r2SCAN+U+rVV10 gives a Cs₂La₂O₁₀Ti₃(100) slab (C2/c) an ionisation energy of 3.12 eV.
DFT (r2SCAN) gives a BiGaO₃(110) slab (Cmc2₁) an ionisation energy of 6.21 eV.